We ran RPBE on rescaled r2SCAN geometries on cleavage fracture along a (100) sheet of C_i defects in titanium mononitride [Fm-3m] (C sheet, 2.79 per nm² or 1 per 4 primitive cells of the plane, charge-balanced cell, separation between atomic planes 2.12 Å apart, outermost atoms Ti and N on either side) (remark: not checked against measurements; on the face the guest exchanges with a host atom) and found that its change in relaxed cleavage energy per carbon atom (energy of segregation from the crystal to the cleaved surface, negative means embrittlement) is -3.64 eV, its relative shift of the relaxed separation work from the pure-crystal value is -78.2 % and its relaxed W_sep (total for the two surfaces) is 0.446 J m-2.